* InBa (P63/mmc): r2SCAN+rVV10 formation energy from the elements -0.45 eV/atom
* FeTcDy (Imma): DFT (r2SCAN) (remark: 4f moments left out) magnetic moment 0.00 μB per atom
* SnCdCuAgSe4(112) surface (I-4): r2SCAN+rVV10 specific surface energy 0.56 J m-2
* PdSm2O4 (I4/mmm): DFT (r2SCAN) compression modulus 155 GPa